DFT results

| Crystal | Space group | Method | Result |
|---|---|---|---|
| BaMgZnS3 | Cmcm, no. 63 | DFT (r2SCAN) | band gap pressure coefficient -26.9 meV/GPa; computed band gap volume deformation potential 1.38 eV; computed logarithmic volume derivative of the minimum direct bandgap 0.25 eV; bulk modulus B 51.1 GPa |
| YNi2B2 | C2/c | DFT (r2SCAN) | elastic tensor component C44 85.5 GPa; elastic tensor component C55 91.0 GPa; elastic tensor component C66 69.9 GPa; elastic tensor component C15 3.5 GPa; elastic tensor component C25 -18.1 GPa; elastic tensor component C35 5.5 GPa |
| ScMn3Rh4 | Im-3m, no. 229 | DFT (r2SCAN) | electric field gradient Vzz at Sc 0.00 ×10²¹ V/m²; electric field gradient Vzz at Mn 0.65 ×10²¹ V/m²; EFG asymmetry (Mn) 0.00; Mn quadrupolar coupling constant CQ (absolute value) 5.16 MHz; max. NQR freq. (Mn) 1.55 MHz; electric field gradient Vzz at Rh 5.16 ×10²¹ V/m² |
| LiBi2PaO6 | P21/c | DFT (r2SCAN) | heat of formation -2.26 eV per atom |
| SrPt2Au4 | I4/mmm, no. 139 | DFT (r2SCAN) | bulk elastic modulus 137 GPa |
| Na3Mn2TaSe6 | C2/m, no. 12 | DFT (r2SCAN) | dNN(Ta–Se) 2.60 Å; dNN(Mn–Se) 2.71 Å; dNN(Na–Se) 2.94 Å |
| TlTaV2O8 | Pnma, no. 62 | r2SCAN with spin–orbit coupling | r2SCAN Eg w/ SOC 3.06 eV |
| Ti6CoRh | I4/mmm | DFT (r2SCAN) | average Bader charge of Ti 0.52 e; average Bader charge of Co -1.18 e; average Bader charge of Rh -1.96 e |
| Ba2HOBr | Cmme | r2SCAN+rVV10 shifted to the HSE06 gap | refractive index n along [100] at λ = 589 nm 1.93; n (E ∥ b, λ = 589 nm) 1.89; RI at 589 nm (along c) 1.91 |
| Y6MgTe8 | Fm-3m, no. 225 | hybrid DFT (HSE06) | computed band gap Eg 0.00 eV |
| β-molybdenum diboride | - | DFT (r2SCAN) | free-carrier plasma energy without interband screening 6.28 eV; lowest principal unscreened plasma frequency 5.58 eV; plasmonic quality factor −ε1/ε2 at 633 nm 0.03; solar absorptance of an opaque sample 43 %; light transmittance τv of a 10 nm layer 28 %; width of the photon-energy range with hyperbolic dispersion 0.00 eV |
| RbSrIrCl6 | P312, no. 149 | r2SCAN+rVV10 | average Bader charge of Rb 0.88 e; average Bader charge of Sr 1.63 e; average Bader charge of Ir 1.07 e; average Bader charge of Cl -0.60 e |
| RaTcH9 | P63/mmc, no. 194 | DFT (r2SCAN) | average Bader volume of Ra 30.4 Å^3; average Bader volume of Tc 12.9 Å^3; average Bader volume of H 8.7 Å^3 |
| NaH3 | C2/m, no. 12 | r2SCAN+rVV10 | smallest hydrogen–hydrogen separation d_min 0.75 Å; dNN(Na–H) 2.26 Å |
| C8H12BClN4Se2Zn | P-1, no. 2 | r2SCAN+rVV10 | average Bader volume of Zn 13.4 Å^3; average Bader volume of B 2.3 Å^3; average Bader volume of C 9.7 Å^3; average Bader volume of N 11.4 Å^3; average Bader volume of H 6.6 Å^3; average Bader volume of Se 31.5 Å^3 |
| C24H22Cl2CoN6O2 | P-1, no. 2 | r2SCAN+rVV10 | electric field gradient Vzz at Co -11.2 ×10²¹ V/m²; EFG asymmetry (Co) 0.83; Co quadrupolar coupling constant CQ (absolute value) 114 MHz; max. NQR freq. (Co) 22.6 MHz; electric field gradient Vzz at O -14.9 ×10²¹ V/m²; EFG asymmetry (O) 0.24 |